{"formula": "TiN(001)/a-Al₂O₃/TiN(001) stack with 5.2 extra O atoms per nm²", "case": "O atom (bonded to 2 Al at 1.83 to 1.91 Å and 1 Y at 2.26 Å; bonded to the added Y; 4.2 Å into the amorphous Al2O3 from the electrode's outer plane) at Y on Al's site (3.6 Å into the amorphous Al2O3 from the electrode's outer plane) in a stack", "xc": "r2SCAN ΔSCF", "remark": "atoms' shifts narrowly missed their lab check; one small model of the interface; the stack has a lower, rebuilt form; includes a wider rearrangement of the stack; atoms move off their sites; the shift's zero is unsure by a few tenths of an eV", "O 1s core-level shift relative to the mean binding energy 3 to 5.5 Å from the metal in defect-free amorphous Al₂O₃ [eV]": -0.80}
{"formula": "non-crystalline InGaZnO₄", "case": "O atom (neighbours Ga at 1.87 Å (which has 4 O), Zn at 1.93 Å (4 O), In at 2.08 Å (5 O); 2.76 Å from the defect) at an O vacancy (charge +2; the missing O was bonded to 2 In and 1 Zn; nearest metals Zn at 2.0 Å, In at 2.1 Å, In at 2.3 Å, Zn at 2.7 Å and Zn at 3.1 Å)", "xc": "HSE06 ΔSCF on r2SCAN geometries", "remark": "not checked against measurements; a learned potential made the glass; without the cell's charged background, about 0.2 eV higher per unit of positive charge", "oxygen 1s core-level binding energy minus its mean value in the film without defects [eV]": 0.40}
{"formula": "α-cristobalite SiO₂(101) with 4.9 Q³ silanols/nm²", "case": "O atom (in C2H6InO3; bonded to C, O and In) of the adsorbed product of the step O-InMe2* + O3 → O-InMe(OOOMe)* (earlier: InMe3 binds at O-H and loses Me as CH4), adsorbate coverage of 0.61 per nm²", "xc": "r2SCAN ΔSCF on r2SCAN+rVV10 geometries", "remark": "not checked against measurements; the product may have lower forms", "O 1s binding energy shift relative to O bonded to O in gas-phase O₃ [eV]": -2.27, "initial-state term of ΔEB(O 1s) relative to O bonded to O in gaseous O₃ [eV]": -0.49, "O 1s binding-energy shift due to final-state effects (relative to O bonded to O in O₃ gas) [eV]": -1.78}
{"formula": "SiO₂/Si(001) stack", "case": "O atom (bonded to 2 Si at 1.62 Å with an angle of 132°; 3.8 Å from the defect's centre; 3.0 Å into the amorphous SiO2 from the interface) at a Si dangling bond (backed by three Si, a model of the Pb1 centre) with added Cl (charge 0; at the interface) in a stack", "xc": "HSE06 ΔSCF", "remark": "atoms' shifts narrowly missed their lab check; one small model of the interface", "O 1s chemical shift from the average binding energy in the bulk-like region of the amorphous SiO₂ in the absence of the defect [eV]": -0.34}
{"formula": "a-In–Ga–Zn–O with cation ratio In:Ga:Zn = 1:3:2", "case": "random atom, in the absence of defects", "xc": "LAK ΔSCF on r2SCAN geometries", "remark": "not checked against measurements; a learned potential made the glass", "mean O 1s core-level binding-energy shift over the 4 sites bonded to 1 In, 1 Ga and 1 Zn (relative to the O mean in the defect-free film) [eV]": -0.36, "mean Zn 2p core-level binding-energy shift over 12 sites (relative to the Zn mean in the defect-free film) [eV]": -0.10, "Zn 2p core-level shift (CLS) from the mean Zn 2p BE of the defect-free film, minimum across 12 sites [eV]": -0.43, "highest of 12 site-resolved zinc 2p binding-energy shifts, with the zinc mean in the defect-free film taken as zero [eV]": 0.36, "1σ width of the Zn 2p core-level shift (CLS) distribution for 12 sites [eV]": 0.21, "Zn 2p XPS binding-energy shift from the element's average in the defect-free film (mean over the 5 sites 4-fold coordinated by O) [eV]": -0.16}
{"formula": "HfO₂ (monoclinic, (001) orientation) on SiO₂ (amorphous)", "case": "O atom (bonded to 2 Si at 1.61 to 1.62 Å with an angle of 129°; 4.8 Å from the defect's centre; 6.1 Å into the amorphous SiO2 from the interface) at interstitial H (charge -1; 5.2 Å into the amorphous SiO2 from the interface) in a stack", "xc": "PBEsol ΔSCF on HSE06 geometries", "remark": "atoms' shifts narrowly missed their lab check; one small model of the interface; includes this model's interface dipole", "shift in the oxygen 1s binding energy from its average in the interior of the monoclinic HfO₂ in the structure without the defect [eV]": 1.08, "initial-state term of ΔEB(O 1s) relative to the mean EB inside defect-free monoclinic HfO₂ [eV]": -0.63, "final-state binding-energy shift ΔE_final of O 1s w.r.t. the interior average of pristine monoclinic-phase HfO₂ [eV]": 1.71}
{"formula": "Si(110)/SiO₂/HfO₂ stack", "case": "O atom (bonded to 3 Hf at 2.08 to 2.39 Å; 5.2 Å into the amorphous HfO2 from the SiO2/HfO2 interface nearest the channel's upper face) in a stack", "xc": "HSE06 ΔSCF", "remark": "atoms' shifts narrowly missed their lab check; one small model of the interface; includes this model's interface dipole", "O 1s CLS (ref. mean BE inside a-SiO₂ on the upper channel surface) [eV]": -1.70}
{"formula": "amorphous indium zinc oxide with an atomic In:Zn ratio of 1:2", "case": "O atom (neighbours Zn at 2.03 Å (which has 4 O), Zn at 2.06 Å (4 O), Zn at 2.11 Å (5 O), In at 2.38 Å (6 O)), melt-quench model no. 1, without defects", "xc": "HSE06 ΔSCF on r2SCAN geometries", "remark": "not checked against measurements; a learned potential made the glass", "oxygen 1s core-level binding energy minus its mean value in the film without defects [eV]": 0.08}
{"formula": "amorphous In-Ga-Zn oxide (In:Ga:Zn = 5:1:6)", "case": "O atom (of a hydroxyl; neighbours In at 2.15 Å (which has 6 O), In at 2.19 Å (6 O), In at 2.37 Å (5 O); H at 0.971 Å; 0.97 Å from the defect) at interstitial H (charge +1; as a hydroxyl; nearest metals In at 2.6 Å, In at 2.6 Å, In at 2.7 Å, In at 2.8 Å and Zn at 3.5 Å)", "xc": "HSE06 ΔSCF on r2SCAN geometries", "remark": "a learned potential made the glass; includes a lasting rearrangement of the glass; without the cell's charged background, about 0.2 eV higher per unit of positive charge", "oxygen 1s core-level binding energy minus its mean value in the film without defects [eV]": 1.86}
{"formula": "bare Cu(111)", "case": "O atom (bonded to Ru, and to 3 Cu of the surface; one of 3 alike) of intact adsorbed RuO4, coverage 1.14 per nm²", "xc": "PBEsol ΔSCF on r2SCAN+rVV10 geometries", "remark": "not checked against measurements", "O 1s binding energy shift relative to O bonded to Ru in gas-phase RuO₄ (work function of the adsorbate-free surface added) [eV]": -4.46}
{"formula": "a-In–Ga–Zn–O with cation ratio In:Ga:Zn = 1:1:4", "case": "O atom (neighbours Ga at 1.92 Å (which has 4 O), Ga at 1.98 Å (4 O), Zn at 2.06 Å (4 O), Zn at 2.09 Å (4 O); 1.46 Å from the defect) at an O vacancy (charge +2; the missing O was bonded to 1 In, 1 Ga and 2 Zn; nearest metals Zn at 1.7 Å, Zn at 2.1 Å, Ga at 2.3 Å, In at 2.7 Å and Zn at 3.1 Å)", "xc": "r2SCAN ΔSCF", "remark": "not checked against measurements; a learned potential made the glass; without the cell's charged background, about 0.2 eV higher per unit of positive charge", "oxygen 1s core-level binding energy minus its mean value in the film without defects [eV]": 1.28}
{"formula": "monoclinic HfO₂", "sg": "P2₁/c", "case": "Cu in an interstitial position (Cuᵢ), charge +3, atom: O with 1 Cu at 1.83 Å and 3 Hf at 2.18 to 2.24 Å, 1.8 Å from the defect", "xc": "HSE06 ΔSCF on r2SCAN geometries", "remark": "such values missed their lab check", "O 1s XPS chemical shift vs. the equivalent site in the defect-free crystal [eV]": 1.74, "O 1s XPS chemical shift vs. the mean of all oxygen sites in the defect-free crystal [eV]": 1.48}
{"formula": "amorphous In-Ga-Zn oxide (In:Ga:Zn = 10:1:1)", "case": "O atom (of a hydroxyl; neighbours In at 2.08 Å (which has 5 O), In at 2.12 Å (5 O); H at 1.008 Å; 1.01 Å from the defect) at interstitial H (charge -1; as a hydroxyl; nearest metals In at 2.6 Å, In at 2.6 Å, In at 2.8 Å, In at 2.9 Å and In at 3.0 Å)", "xc": "LAK ΔSCF on r2SCAN geometries", "remark": "a learned potential made the glass; it may ionize in a larger cell; metals trap two of the electrons, and in HSE06 such forms are almost never as stable as charge +1; includes a lasting rearrangement of the glass; without the cell's charged background, about 0.2 eV higher per unit of positive charge", "oxygen 1s core-level binding energy minus its mean value in the film without defects [eV]": 1.15}
{"formula": "Al₂O₃ on Si₃N₄ (both amorphous)", "case": "O atom (bonded to 3 Al at 1.74 to 1.81 Å; 4.7 Å into the amorphous Al2O3 from the interface) in a stack", "xc": "HSE06 ΔSCF", "remark": "atoms' shifts narrowly missed their lab check; one small model of the interface", "core-level shift (CLS) of O 1s from its mean binding energy at interior sites of the amorphous Al₂O₃ [eV]": 0.29}
{"formula": "a-In–Ga–Zn–O with cation ratio In:Ga:Zn = 4:1:1", "case": "O atom (neighbours Ga at 1.90 Å (which has 6 O), Zn at 1.96 Å (5 O), In at 2.02 Å (5 O); 3.18 Å from the defect) at an O vacancy (charge +2; the missing O was bonded to 3 In and 1 Zn; nearest metals In at 2.4 Å, In at 2.6 Å, Zn at 2.6 Å, In at 2.7 Å and In at 3.3 Å)", "xc": "HSE06 ΔSCF on r2SCAN geometries", "remark": "not checked against measurements; a learned potential made the glass; without the cell's charged background, about 0.2 eV higher per unit of positive charge", "oxygen 1s core-level binding energy minus its mean value in the film without defects [eV]": -0.29}
{"formula": "a-In–Ga–Zn–O with cation ratio In:Ga:Zn = 2:1:1", "case": "O atom (of a hydroxyl; neighbours In at 2.22 Å (which has 5 O), In at 2.30 Å (6 O), In at 2.45 Å (6 O); H at 0.986 Å; 0.99 Å from the defect) at interstitial H (charge +1; as a hydroxyl; nearest metals In at 2.6 Å, Ga at 2.6 Å, In at 2.6 Å, Ga at 2.6 Å and In at 2.9 Å)", "xc": "HSE06 ΔSCF on r2SCAN geometries", "remark": "a learned potential made the glass; includes a lasting rearrangement of the glass; without the cell's charged background, about 0.2 eV higher per unit of positive charge", "oxygen 1s core-level binding energy minus its mean value in the film without defects [eV]": 1.26}
{"formula": "non-crystalline In₂O₃", "case": "O atom (of those within 4 Å) whose 1s level changes most at an O vacancy (charge 0)", "xc": "r2SCAN ΔSCF", "remark": "not checked against measurements; a learned potential made the glass; most sites may ionize in a larger cell; some sites aren't minima in HSE06; some sites include a lasting rearrangement of the glass", "mean O 1s core-level binding-energy shift over 12 sites (relative to the O mean in the defect-free film) [eV]": 0.08, "O 1s core-level shift (CLS) from the mean O 1s BE of the defect-free film, minimum across 12 sites [eV]": -0.34, "highest of 12 site-resolved oxygen 1s binding-energy shifts, with the oxygen mean in the defect-free film taken as zero [eV]": 0.46, "1σ width of the O 1s core-level shift (CLS) distribution for 12 sites [eV]": 0.28, "O 1s XPS binding-energy shift from the element's average in the defect-free film (mean over the 5 sites 3-fold coordinated by In) [eV]": -0.01, "O 1s XPS binding-energy shift from the element's average in the defect-free film (mean over the 7 sites 4-fold coordinated by In) [eV]": 0.14}
{"formula": "Pt(111)/a-HfO₂/Pt(111)", "case": "O atom (bonded to 3 Hf at 2.04 to 2.16 Å; 4.8 Å into the amorphous HfO2 from the electrode's outer plane) in a stack", "xc": "LAK ΔSCF on r2SCAN geometries", "remark": "atoms' shifts narrowly missed their lab check; one small model of the interface; the stack has a lower, rebuilt form; the shift's zero is unsure by a few tenths of an eV", "core-level shift (CLS) of O 1s from its mean binding energy in amorphous HfO₂ between 3 and 5.5 Å from the metal [eV]": 0.30}
{"formula": "a-SiO₂ on (2̄01)-oriented β-Ga₂O₃", "case": "O atom (bonded to 3 Ga at 1.85 to 1.95 Å; 6.0 Å into the β-Ga2O3 from the interface) in a stack", "xc": "PBEsol ΔSCF on HSE06 geometries", "remark": "atoms' shifts narrowly missed their lab check; one small model of the interface", "O 1s binding energy shift with respect to the average peak position within the β-Ga₂O₃ [eV]": -0.24, "initial-state part of the O 1s shift (relative to the mean line inside the β-Ga2O3) [eV]": -0.22, "final-state (screening) part of the O 1s shift (relative to the mean line inside the β-Ga2O3) [eV]": -0.02}
{"formula": "C-type Y₂O₃", "case": "H–N complex (Hᵢ–N_O), charge 0, atom: O with 4 Y at 2.23 to 2.37 Å, 2.9 Å from the defect", "xc": "PBEsol ΔSCF on r2SCAN geometries", "remark": "such values missed their lab check", "binding-energy shift of the O 1s photoemission peak from its position in the defect-free material [eV]": -0.08}
{"formula": "amorphous In-Ga-Zn oxide (In:Ga:Zn = 3:2:1)", "case": "O atom (of a hydroxyl; neighbours Ga at 2.05 Å (which has 6 O), In at 2.26 Å (5 O), In at 2.54 Å (5 O); H at 0.984 Å; 0.98 Å from the defect) at interstitial H (charge +1; as a hydroxyl; nearest metals Ga at 2.4 Å, In at 2.6 Å, Zn at 2.6 Å, Ga at 2.8 Å and In at 3.1 Å)", "xc": "HSE06 ΔSCF on r2SCAN geometries", "remark": "a learned potential made the glass; without the cell's charged background, about 0.2 eV higher per unit of positive charge", "oxygen 1s core-level binding energy minus its mean value in the film without defects [eV]": 1.22}
{"formula": "monoclinic ZrO₂", "case": "H in an interstitial position (Hᵢ), charge -1, atom: O with 4 Zr at 2.10 to 2.32 Å, 2.2 Å from the defect", "xc": "r2SCAN ΔSCF", "remark": "such values missed their lab check", "O 1s XPS chemical shift vs. the equivalent site in the defect-free crystal [eV]": -0.50, "O 1s XPS chemical shift vs. the mean of all oxygen sites in the defect-free crystal [eV]": -0.28, "initial-state contribution to the O 1s core-level shift relative to the same site in the perfect crystal [eV]": -0.45, "screening contribution to the O 1s binding-energy shift with respect to the corresponding site in the pristine crystal [eV]": -0.05}
{"formula": "dimerized (100) face of Si₀.₅Ge₀.₅, each dimer carrying OH on its silicon atom and H on its germanium atom, with the OH groups zigzagging from side to side along the row", "case": "O atom (in CO2; bonded to C; accepting an H bond from O) of reacted CO2 (inserted into a surface Ge-Si bond), adsorbate coverage of 0.82 per nm²", "xc": "HSE06 ΔSCF on r2SCAN+rVV10 geometries", "remark": "not checked against measurements; one random arrangement of the alloy; other products may be lower; less sure, as electrons probably drifted into a level that the hole pulls down", "O 1s core-level shift (CLS) from the line of O bound to C in gas-phase CO₂ [eV]": -5.51}
{"formula": "clean C54-TiSi₂(001) slab", "case": "O atom (bonded to H and O) of intact adsorbed H2O2, adsorbate coverage of 0.64 per nm²", "xc": "RPBE ΔSCF on r2SCAN+rVV10 geometries", "remark": "not checked against measurements; the thin slab distorts; the surface is metastable, as it has a lower form; at best metastable, as a reacted form is lower", "O 1s BE shift from O bonded to H and O in H₂O₂ vapor, with the adsorbate-free surface's WF added [eV]": -5.87}